Simulation summary

* SrZn2GaGe (space group I4mm): DFT (PBEsol) DOS within ~0.2 eV of E_F 0.242 states/eV per atom, Hill shear modulus 44.71 GPa, modulus of elasticity (Hill average) 108.5 GPa, elastic stiffness constant C11 118.8 GPa, elastic stiffness constant C12 27.03 GPa, elastic stiffness constant C13 39.17 GPa
* tetragonal ZnAg₂Pd₂ (space group I4/mmm): HSE06 hybrid DFT DOS within ~0.2 eV of E_F 0.201 states/eV per atom
* orthorhombic AgLiAu₆ (space group Cmmm): PBEsol+D3(BJ) DOS within ~0.2 eV of E_F 0.285 states/eV per atom
* TiIr2Au (space group P4/mmm), on the lattice of TiIr2Cu: optB88-vdW DOS within ~0.2 eV of E_F 0.546 states/eV per atom, average Fermi velocity 4.483 10⁵ m/s
* tetragonal GaW₂Ta (space group P4/mmm): DFT (PBEsol) DOS within ~0.2 eV of E_F 0.695 states/eV per atom, average Fermi velocity 3.604 10⁵ m/s, Hill shear modulus 100.8 GPa, modulus of elasticity (Hill average) 265.6 GPa, elastic stiffness constant C11 321.7 GPa, elastic stiffness constant C12 206.0 GPa
* orthorhombic ZnNiRuY₂ (space group Imm2), +1% biaxial strain in the (001) plane: r2SCAN meta-GGA DOS within ~0.2 eV of E_F 0.647 states/eV per atom, strain energy E_s 1.867 meV/atom, mean in-plane normal stress in the tension-positive convention 1.422 GPa
* tetragonal AlAg₅ (space group P4/mmm): HSE06 hybrid DFT DOS within ~0.2 eV of E_F 0.245 states/eV per atom
* orthorhombic germanium diselenide (space group C222): PBEsol+D3(BJ) DOS within ~0.2 eV of E_F 0.252 states/eV per atom, average Fermi velocity 2.856 10⁵ m/s
* monoclinic AlIn₂Sb₃ (space group Cm): vdW-DF3-opt1 DOS within ~0.2 eV of E_F 0.416 states/eV per atom
* tetragonal RhAlTi₂ (space group P4/mmm): MS2 DOS within ~0.2 eV of E_F 1.048 states/eV per atom, average Fermi velocity 3.282 10⁵ m/s
* tetragonal Zn₂Sr₃Ba (space group P4mm), -1% uniaxial strain along [001]: r2SCAN meta-GGA DOS within ~0.2 eV of E_F 0.832 states/eV per atom, strain energy E_s 0.352 meV/atom, uniaxial stress σ (positive in tension) -0.317 GPa
* tetragonal Ni₂TaB₂ (space group I4/mmm), on the lattice of HfNi2B2: HSE12+SOC DOS within ~0.2 eV of E_F 0.381 states/eV per atom
* orthorhombic Pd₂V (space group Immm): HSE12s DOS within ~0.2 eV of E_F 0.636 states/eV per atom, average Fermi velocity 5.302 10⁵ m/s
* tetragonal ZnNi₂Sc₃ (space group P4/mmm), +2.4% biaxial strain in the (100) plane, other dimensions held: HSE06 hybrid DFT DOS within ~0.2 eV of E_F 0.538 states/eV per atom, strain energy E_s 11.69 meV/atom, mean in-plane normal stress in the tension-positive convention 4.332 GPa
* orthorhombic GaBNSb (space group Pmc2₁): DFT-LDA DOS within ~0.2 eV of E_F 0.240 states/eV per atom
* tetragonal CuCaBa (space group I4mm): HSE06 hybrid DFT DOS within ~0.2 eV of E_F 0.766 states/eV per atom, average Fermi velocity 4.172 10⁵ m/s
* hexagonal Ni₅Pt (space group P6̄m2): HSE06 hybrid DFT (remark: doubtful: the cell isn't fully relaxed) DOS within ~0.2 eV of E_F 0.576 states/eV per atom, degree of spin polarisation around E_F -56.93 %, maximum atom-resolved spin moment 1.177 μB
* MgPdTe (space group F-43m): DFT (PBEsol) DOS within ~0.2 eV of E_F 0.092 states/eV per atom, Hill shear modulus 24.88 GPa, modulus of elasticity (Hill average) 68.06 GPa, elastic stiffness constant C11 110.6 GPa, elastic stiffness constant C12 73.52 GPa, elastic stiffness constant C44 30.29 GPa
* orthorhombic Pd₂W (space group Immm): optB88-vdW DOS within ~0.2 eV of E_F 0.597 states/eV per atom, average Fermi velocity 4.836 10⁵ m/s
* tetragonal ZnRh₂Ta (space group I4/mmm): DFT (PBEsol) DOS within ~0.2 eV of E_F 0.317 states/eV per atom, average Fermi velocity 6.408 10⁵ m/s, Hill shear modulus 90.56 GPa, modulus of elasticity (Hill average) 241.6 GPa, elastic stiffness constant C11 309.5 GPa, elastic stiffness constant C12 190.3 GPa
* orthorhombic SnHgAsSb (space group I2₁2₁2₁), on the lattice of CdSnAsSb: DFT (PBEsol) DOS within ~0.2 eV of E_F 0.090 states/eV per atom
* tetragonal AuPdSc₂ (space group P4/mmm): rMS-RPBEl DOS within ~0.2 eV of E_F 0.682 states/eV per atom, average Fermi velocity 5.715 10⁵ m/s
* tetragonal AlZnTa (space group P4/nmm): DFT (PBEsol) DOS within ~0.2 eV of E_F 0.481 states/eV per atom, ħω_p (directional average) 5.077 eV, intraband plasma frequency ω_p (E ∥ ab) 5.633 eV, intraband plasma frequency ω_p (E ∥ c) 3.723 eV, ⟨ρλ⟩ (orientational average) 12.03 10⁻¹⁶ Ω m², basal-plane ρλ 9.788 10⁻¹⁶ Ω m²
* orthorhombic Al₂InP₃ (space group Immm), on the lattice of GaAl2P3: HSE06 hybrid DFT DOS within ~0.2 eV of E_F 0.305 states/eV per atom